Simulation summary

crystal, space group, system, functional, atomic volume [Å^3/atom]
monoclinic Al5CuNi2Ru2, "P2/m, #10", [001] axis strained uniaxially by -2.4%, PET-OMat-S (machine-learned potential), 12.8